DFT results

DFT-r2SCAN gives La2Ni3PdGa4 (P-4m2) a CIELAB lightness L* of 79, an a* value of 2, a b* of 6 and a CIELAB chroma C* of 6.

DFT-r2SCAN predicts that Ca2B2O5 (P21/c) has a bulk modulus B of 92 GPa.

DFT-r2SCAN predicts that Sn3RhSr3 (C2/m, monoclinic) has an average atomic basin volume of strontium from Bader analysis of 21.5 Å3, an average atomic basin volume of rhodium from Bader analysis of 28.6 Å3 and an average atomic basin volume of tin from Bader analysis of 39.8 Å3.

DFT-r2SCAN gives Fe6BP2 (P-62m) an on-site magnetic moment m_B of -0.16 μB and an on-site magnetic moment m_P of -0.08 μB.

DFT-r2SCAN predicts that AlZnAu2 (P4mm, tetragonal) (remark: metallic, and in good metals electrons carry most of the heat) has a B/G ratio of 2.91, a compressional wave velocity of 3.69 km/s, a shear-wave speed cs of 1.79 km/s, a mean acoustic wave velocity of 2.01 km/s, a Debye temp. of 236 K and a minimum lattice thermal conductivity of 0.63 W/mK.

r2SCAN+rVV10 predicts that NH4NaS (R-3m) has an average atomic basin volume of sodium from Bader analysis of 11.0 Å3, an average atomic basin volume of nitrogen from Bader analysis of 16.9 Å3, an average atomic basin volume of hydrogen from Bader analysis of 2.7 Å3 and an average atomic basin volume of sulfur from Bader analysis of 42.7 Å3.

DFT-r2SCAN gives AuCuLaGe2 (I-4m2, tetragonal) a Ge–Ge nearest-neighbor distance of 2.50 Å, a minimum gold–germanium bond distance d_min of 2.56 Å, a minimum copper–germanium bond distance d_min of 2.56 Å and a minimum lanthanum–germanium bond distance d_min of 3.30 Å.

DFT-r2SCAN gives Pt2CuGe (P4/mmm) an unscreened free-carrier plasma energy ħω_p of 6.08 eV, a smallest principal Drude plasma energy ħω_p of 5.04 eV, a position of the lowest plasmon resonance of 15.72 eV, a solar energy absorption of an opaque layer of 43 %, a VLT (10 nm film) of 23 % and a width of the photon-energy range with hyperbolic dispersion of 0.00 eV.